| compound | space group | theory | calculated energy gap [eV] |
|---|---|---|---|
| Y3GeSe2 | Immm | r2SCAN | 0.0 |